Computed values

When the (10-10) surface plane of Bi2In6Ni [P-62m] (6.9 Å thick layer) is calculated with HISS, the computed bandgap energy is 0.00 eV.

When NiMg3O4 [Cmmm] is calculated with r2SCANh, the computed bandgap energy is 4.37 eV.

When V3Co7 [C2/m] is calculated with PBEsol, the computed bandgap energy is 0.00 eV.

When the (001) surface of In3Te [Pnma] (6.5 Å film) is calculated with BEEF-vdW, the computed bandgap energy is 0.00 eV.

When AlGaMgO4 [Imma] is calculated with vdW-DF-cx, the computed bandgap energy is 3.72 eV.

We ran HISS on the (11-20) surface plane of Zn2BeSeTe2 [P3m1] (8.2 Å thick layer) and found that its computed bandgap energy is 3.26 eV.

We ran LAK on ordered Sc2Se2Te0.5S0.5 [C2/m] and found that its computed bandgap energy is 1.61 eV.

When WTa6Ti [Pm-3] is calculated with PBEsol, the computed bandgap energy is 0.00 eV.

We ran r2SCAN+rVV10 on the (010) surface plane of ordered Hf0.25Ti0.75Si [Pmc2_1] (10.1 Å thick layer) and found that its computed bandgap energy is 0.00 eV.

When the (100) surface plane of CuAu5 [Cmmm] (9.8 Å thick layer) is calculated with HSE12s, the computed bandgap energy is 0.00 eV.

When CaAl4 [I4/mmm] is calculated with PBEsol+D4, the computed bandgap energy is 0.00 eV.

We ran HSE06 on the (11-20) surface plane of Sn2Pd3Sc2 [R3m] (4.5 Å thick layer) and found that its computed bandgap energy is 0.00 eV.

We ran HSE12s on the (110) surface of Zr3Ni2Si4 [C2/m] (10.8 Å film) and found that its computed bandgap energy is 0.00 eV.

When Ir2NiCo [P4/mmm] is calculated with PBEsol+DMFT, the computed bandgap energy is 0.00 eV.

When the (010) surface plane of Zn2HgS3 [Fdd2] (17.6 Å thick layer) is calculated with HSE06, the computed bandgap energy is 2.40 eV.

When the (100) surface of Pt5Ag [Cmmm] (7.9 Å film) is calculated with HSE06, the computed bandgap energy is 0.00 eV.